Computed values

At the DFT-PBEsol level, Na4LiInO4 (sodium lithium indium oxide) [C2, #5] shows an average volume per atom of 14.4 Å³ per atom.